When IrZn13 (C2/m, monoclinic) is calculated with r2SCAN, the average Bader charge of Ir is -1.30 e and the average Bader charge of Zn is 0.10 e.

We ran r2SCAN on HfZr8 (P6/mmm, hexagonal) and found that its average Bader charge of Hf is 0.36 e and its average Bader charge of Zr is -0.05 e.

We ran r2SCAN on Y5Zn2Sb (I4/mcm, tetragonal) and found that its average Bader charge of Y is 1.33 e, its average Bader charge of Zn is -2.08 e and its average Bader charge of Sb is -2.19 e.

When Ca2MnTiO6 (P21/c, monoclinic) is calculated with r2SCAN+U, the average Bader charge of Ca is 1.60 e, the average Bader charge of Mn is 2.03 e, the average Bader charge of Ti is 2.36 e and the average Bader charge of O is -1.27 e.

When elpasolite Cs2NaPuCl6 is calculated with r2SCAN+U, the average Bader charge of Cs is 0.89 e, the average Bader charge of Na is 0.88 e, the average Bader charge of Pu is 2.04 e and the average Bader charge of Cl is -0.79 e.

We ran r2SCAN on K2CaThF8 (I-4m2, tetragonal) and found that its average Bader charge of K is 0.89 e, its average Bader charge of Ca is 1.72 e, its average Bader charge of Th is 3.01 e and its average Bader charge of F is -0.81 e.

When GdAuPb (F-43m) is calculated with r2SCAN, the average Bader charge of Gd is 1.64 e, the average Bader charge of Au is -1.34 e and the average Bader charge of Pb is -0.30 e.

We ran r2SCAN+rVV10 on K2AgCuCl4 (Imma) and found that its average Bader charge of K is 0.84 e, its average Bader charge of Ag is 0.57 e, its average Bader charge of Cu is 0.62 e and its average Bader charge of Cl is -0.72 e.

We ran r2SCAN+U on La2Mn3Sb3O14 (C2/m) and found that its average Bader charge of La is 2.18 e, its average Bader charge of Mn is 1.67 e, its average Bader charge of Sb is 3.09 e and its average Bader charge of O is -1.33 e.

We ran r2SCAN+rVV10 on C6H9NO3 (Pca21, orthorhombic) and found that its average Bader charge of C is 0.69 e, its average Bader charge of H is 0.09 e, its average Bader charge of O is -1.20 e and its average Bader charge of N is -1.32 e.

When Tl2MoO4 (C2) is calculated with r2SCAN, the average Bader charge of Tl is 0.81 e, the average Bader charge of Mo is 2.66 e and the average Bader charge of O is -1.07 e.

When Sc4NiRu3 (P4/mmm) is calculated with r2SCAN, the average Bader charge of Sc is 1.48 e, the average Bader charge of Ni is -1.14 e and the average Bader charge of Ru is -1.59 e.

We ran r2SCAN+rVV10 on LiTlSrCl4 (P21/m, monoclinic) and found that its average Bader charge of Li is 0.89 e, its average Bader charge of Tl is 0.78 e, its average Bader charge of Sr is 1.63 e and its average Bader charge of Cl is -0.82 e.

When C12H12CoN10O2S2 (P21/c, monoclinic) is calculated with r2SCAN+rVV10, the average Bader charge of Co is 1.44 e, the average Bader charge of C is 0.71 e, the average Bader charge of O is -1.24 e, the average Bader charge of N is -1.14 e, the average Bader charge of H is 0.30 e and the average Bader charge of S is 0.16 e.

We ran r2SCAN on Li6Rh2O7 (P-1, triclinic) and found that its average Bader charge of Li is 0.90 e, its average Bader charge of Rh is 1.57 e and its average Bader charge of O is -1.22 e.

When ZrWMo14 (Cmmm, orthorhombic) is calculated with r2SCAN, the average Bader charge of Zr is 1.22 e, the average Bader charge of W is -0.30 e and the average Bader charge of Mo is -0.07 e.

We ran r2SCAN on TiTa5Fe6 (Immm, orthorhombic) and found that its average Bader charge of Ti is 1.32 e, its average Bader charge of Ta is 0.81 e and its average Bader charge of Fe is -0.90 e.

We ran r2SCAN+U on KBaVF6 (P3m1, trigonal) and found that its average Bader charge of K is 0.90 e, its average Bader charge of Ba is 1.75 e, its average Bader charge of V is 2.10 e and its average Bader charge of F is -0.79 e.

When Hg2Cd (I4/mmm) is calculated with r2SCAN, the average Bader charge of Hg is -0.20 e and the average Bader charge of Cd is 0.40 e.

When LiLa2SbO6 (P21/c) is calculated with r2SCAN, the average Bader charge of Li is 0.91 e, the average Bader charge of La is 2.18 e, the average Bader charge of Sb is 3.00 e and the average Bader charge of O is -1.38 e.

When MgMoO4·H2O (P-1, triclinic) is calculated with r2SCAN, the average Bader charge of Mg is 1.78 e, the average Bader charge of Mo is 2.75 e, the average Bader charge of O is -1.16 e and the average Bader charge of H is 0.63 e.

We ran r2SCAN on CoNi15Al4 (P4/mmm, tetragonal) and found that its average Bader charge of Co is 0.25 e, its average Bader charge of Ni is -0.56 e and its average Bader charge of Al is 2.05 e.

When BaSrNiWO6 (F-43m, cubic) is calculated with r2SCAN+U, the average Bader charge of Ba is 1.59 e, the average Bader charge of Sr is 1.66 e, the average Bader charge of Ni is 1.38 e, the average Bader charge of W is 3.15 e and the average Bader charge of O is -1.30 e.

We ran r2SCAN+U on TiTaO4 (Cmm2, orthorhombic) and found that its average Bader charge of Ti is 2.12 e, its average Bader charge of Ta is 3.04 e and its average Bader charge of O is -1.29 e.

When Ta2FeSi2 (C2/m, monoclinic) is calculated with r2SCAN, the average Bader charge of Ta is 1.11 e, the average Bader charge of Fe is -0.71 e and the average Bader charge of Si is -0.76 e.

When cubic double perovskite Sr2MgWO6 is calculated with r2SCAN, the average Bader charge of Sr is 1.65 e, the average Bader charge of Mg is 1.76 e, the average Bader charge of W is 3.13 e and the average Bader charge of O is -1.36 e.

When Li4RhZrO6 (C2, monoclinic) is calculated with r2SCAN, the average Bader charge of Li is 0.90 e, the average Bader charge of Rh is 1.51 e, the average Bader charge of Zr is 2.59 e and the average Bader charge of O is -1.29 e.

We ran r2SCAN on FeSn (C2/m, monoclinic) and found that its average Bader charge of Fe is 0.04 e and its average Bader charge of Sn is -0.04 e.

When PdInTiTe3 (P21/m, monoclinic) is calculated with r2SCAN+rVV10, the average Bader charge of Pd is -0.33 e, the average Bader charge of In is 0.59 e, the average Bader charge of Ti is 1.48 e and the average Bader charge of Te is -0.58 e.

We ran r2SCAN on Ca3Au6Zn5 (Pmmn, orthorhombic) and found that its average Bader charge of Ca is 1.45 e, its average Bader charge of Au is -0.92 e and its average Bader charge of Zn is 0.23 e.

We ran r2SCAN on Mg5RhCu (Cmcm) and found that its average Bader charge of Mg is 1.42 e, its average Bader charge of Rh is -4.74 e and its average Bader charge of Cu is -2.35 e.

We ran r2SCAN+rVV10 on Cs2Hg2SnCl4 (I4/mmm) and found that its average Bader charge of Cs is 0.86 e, its average Bader charge of Hg is 0.07 e, its average Bader charge of Sn is 1.15 e and its average Bader charge of Cl is -0.75 e.